At the LDA level, potassium sodium zinc phosphide (KNaZn2P2) in P-3m1 shows an orientationally averaged effective hole mass (harmonic average) of 0.204 m_e.
At the mBJ level, Ti3N4 in R-3m shows an orientationally averaged effective hole mass (harmonic average) of 0.291 m_e.
At the r2SCAN level, magnesium mercury zinc selenide (Mg2Hg2ZnSe5) in R3m shows an orientationally averaged effective hole mass (harmonic average) of 0.237 m_e.
At the r2SCAN level, Rb2ZnGeSe4 in I-42m shows an orientationally averaged effective hole mass (harmonic average) of 0.694 m_e.
According to PBEsol+D3(BJ)+SOC, F2 Hf1 Te1 in R3m has an orientationally averaged effective hole mass (harmonic average) of 0.236 m_e.
At the BEEF-vdW level, KNaTe in P-62m shows an orientationally averaged effective hole mass (harmonic average) of 0.731 m_e.
At the LDA level, Al4 As1 In1 P1 Sb3 in Cm (remark: doubtful) shows an orientationally averaged effective hole mass (harmonic average) of 0.190 m_e.
According to AM05, zinc tantalum vanadium oxide (Zn3TaVO8) in Cmc21 has an orientationally averaged effective hole mass (harmonic average) of 1.833 m_e.